Simulation summary

perovskite SrZrO3 with 1 Ge for Zr in 8 formula units, stress-free, space group P-1, pseudocubic axes a ≤ b ≤ c, single domain at 0 K and fixed strain by LDA (remark: not checked against measurements) => permittivity between fields of ±1 MV/cm (along a) 35.9, polarization induced by 1 MV/cm (along a) 3.09 μC/cm², energy density stored at 1 MV/cm (along a) 1.54 J/cm³
hydroxylated (0001) surface of hexagonal La2O3 with 10.0 OH groups per nm², surface O atom (bonded to 5 La; 3.3 Å below the adsorbate-free surface's top heavy atom) beside reacted XeF2 (split into Xe (with no bond to the surface) and 2 × F (on La)), adsorbed at a surface density of 0.83 × 10¹⁴ per cm² by r2SCAN ΔSCF on r2SCAN+rVV10 geometries (remark: its lab check passed, but had no case like this; one of several forms of this termination; the surface is metastable, as it has a lower form; the substrate's O line converged slowly; other products may be lower) => initial-state part of the O 1s shift (relative to the substrate's own line) -0.08 eV
initially bare TiN(111), ending in Ti, then modified (N replaced by 3 Cl: 3.2 per nm²), recoil ejection of Cl from the surface, kick along the outward normal to the Cl atom, which has 3 Cl-Ti bonds to the surface and is outermost, 0.93 nm² cell at 0 K, one trajectory after a recoil of 5.047 eV by r2SCAN molecular dynamics => kinetic energy of the Cl along the normal (at 107.48 fs) 0.84 eV
substitutional Ir at the Ta site 4.0 Å below the Al-terminated Al3Ta(110) surface by rev-vdW-DF2 => height of Ir above the clean surface's top atoms -4.19 Å, displacement of Ir from the lattice site 0.22 Å, distance from Ir to the nearest Al 2.51 Å, Bader charge of Ir -3.10 e, largest displacement of a host atom 0.10 Å
rutile (TiO2), substitutional Co impurity at the Ti site (CoTi), N↑ − N↓ equivalent to 1 μB at q = 0 and 2 μB at q = -1, higher-lying local minimum at q = -1 by HISS (remark: the same atoms are lower as another defect; a lower electronic state was found; depends on the cell's size; such values missed their lab check) => vertical emission energy if radiative (electron capture at charge 0) 2.07 eV
Mo(PF3)5 on Si-terminated Mo5Si3(110) by rev-vdW-DF2 => net Bader charge on the adsorbate -0.21 e, work function change on adsorption (one adsorbate per 1.68 nm²) 0.12 eV, highest harmonic wavenumber of the adsorbate 869 cm-1
cubic CaF2, substitutional Na impurity at the Ca site complexed with a F interstitial (Na_Ca–F_i), global-minimum configuration found for each charge state by HSE06 (remark: not checked against measurements) => change in formation energy at a hydrostatic volume change of -1.5% (charge 0) 104 meV, change in formation energy at a hydrostatic volume change of +1.5% (charge 0) -105 meV, change in formation energy at -2% biaxial strain in the (001) plane in the most favourable orientation (charge 0) 175 meV, change in formation energy at +2% biaxial strain in the (001) plane in the most favourable orientation (charge 0) -224 meV, change in formation energy at -1% strain under uniaxial stress along [110] in the most favourable orientation (charge 0) 19 meV, change in formation energy at +1% strain under uniaxial stress along [110] in the most favourable orientation (charge 0) -34 meV
amorphous InGaZnO4 with 6.9 OH/nm², reaction O-H* + O-GaMe2* → (O)2GaMe* + CH4 (later ligand exchange; following O-H* + GaMe3 → O-GaMe2* + CH4; the grafted Ga is bonded to two O of the surface), 1.16 nm² supercell by r2SCAN+rVV10 (remark: not checked against measurements; one patch of a glass that a learned potential made) => reaction energy (to the separated products, at the best site found) -0.13 eV